cubic gallium arsenide, Pt_i, charge 0, atom: Ga with 4 As at 2.41 to 2.64 Å and 1 Pt at 2.46 Å, 2.5 Å from the defect | r²SCAN ΔSCF (remark: such values missed their lab check, which had only other elements; one k-point can split like atoms by about 0.3 eV) | ΔBE(Ga 2p) vs. defect-free bulk: -0.14 eV | initial-state term of ΔEB(Ga 2p) (defective minus perfect crystal): -0.08 eV | core-hole screening component of the gallium 2p XPS chemical shift vs. the defect-free crystal: -0.06 eV
a-Ga-Zn-O (cation ratio Ga:Zn = 1:2), Ga atom (with a share of the trapped electrons; neighbours O at 1.90, 1.90, 2.08 and 2.12 Å; nearest metal Zn at 2.85 Å; 1.8 Å from the defect) at an O vacancy (charge 0; the missing O was bonded to 1 Ga and 3 Zn; nearest metals Zn at 1.6 Å, Zn at 1.7 Å, Ga at 1.8 Å, Zn at 2.3 Å and Zn at 3.5 Å) | LAK ΔSCF on r²SCAN geometries (remark: not checked against measurements; a learned potential made the glass) | core-electron binding energy shift ΔCEBE of Ga 2p from the Ga mean in the defect-free film: 0.08 eV